Calculated properties

HSE06 gives a Fe–F defect pair (Fe_{Ga}–F_{N}) in gallium mononitride (charge +2, spin 5/2, about Cs symmetry, nucleus: Ga with 4 N at 1.94 to 1.95 Å, 3.23 Å from the atom with the most spin) (remark: the isotropic part lacks core polarization) an isotropic ⁶⁹Ga hyperfine coupling a of 7.10 MHz and an axial ⁶⁹Ga hyperfine coupling b (A∥ = a + 2b) of 1.51 MHz.

PBEsol on HSE06 geometries predicts that a Zn–Zn defect pair (Zn_{Ga}–Zn_{Ga}) in monoclinic gallia (charge -1, spin 1/2, on the Ga site with 4 O at a mean 1.84 Å and the Ga site with 4 O at a mean 1.84 Å, about Cs symmetry, nucleus: Ga with 4 O at 1.83 to 1.87 Å, 3.55 Å from the atom with the most spin, mean of 2 alike) (remark: the isotropic part lacks core polarization) has an isotropic ⁶⁹Ga hyperfine coupling a of -5.93 MHz and an axial ⁶⁹Ga hyperfine coupling b (A∥ = a + 2b) of 0.53 MHz.

PBEsol on HSE06 geometries gives a H–B defect pair (H_{i}–B_{Ga}) in gallium monoarsenide (charge 0, spin 1/2, about C3v symmetry, nucleus: Ga with 4 As at 2.43 to 2.45 Å, 2.43 Å from the atom with the most spin, mean of 3 alike) (remark: the isotropic part lacks core polarization) an isotropic ⁶⁹Ga hyperfine coupling a of -37.1 MHz and an axial ⁶⁹Ga hyperfine coupling b (A∥ = a + 2b) of -0.34 MHz.